Compound	Space group	System	Functional	Remark	Result
Mo2N	#141	freestanding 0.4-nm-thick (001)-oriented thin film, 6 atomic layers, 300 K, current along the more conductive in-plane <100> axis	PBEsol on rescaled r2SCAN geometries	not checked against measurements	Sharvin conductance per unit width with EF shifted by -0.2 eV 3.16 G₀/nm; Sharvin conductance per unit width with EF shifted by -0.1 eV 3.48 G₀/nm; Sharvin conductance per unit width with EF shifted by +0.1 eV 5.29 G₀/nm; Sharvin conductance per unit width with EF shifted by +0.2 eV 5.22 G₀/nm
2H-MoS2	P63/mmc	N on S's site next to Nb on Mo's site, 2H polytype, at the measured lattice, charge 0, Cs symmetry	RPBE	-	average distance between the defect N atom and 2 neighboring Mo atoms 1.998 Å
amorphous In-Ga oxide (In:Ga = 2:1)	-	O atom (bonded to 2 In and 1 Ga; 2.21 Å from the defect) at an O vacancy (charge 0; the missing O was bonded to 2 In and 1 Ga; nearest metals In at 1.5 Å, In at 1.8 Å, Ga at 1.9 Å, Ga at 3.5 Å and In at 3.6 Å)	HSE06 on r2SCAN geometries	such values missed their lab check; a learned potential made the glass	nuclear quadrupole coupling constant C_Q of ¹⁷O -3.65 MHz
reaction 3/4 RhSi(s) + SiHCl3(g) → 1/4 Rh3Si4(s) + 3/4 SiCl4(g) + 1/2 H2(g)	-	-	RPBE//rev-vdW-DF2	not checked against measurements	reaction energy (electronic) 0.06 eV; thermodynamic driving force as ΔG of reaction at 200 °C, each gas at 1 bar -0.01 eV; thermodynamic driving force as ΔG of reaction at 300 °C, each gas at 1 bar -0.02 eV; thermodynamic driving force as ΔG of reaction at 400 °C, each gas at 1 bar -0.03 eV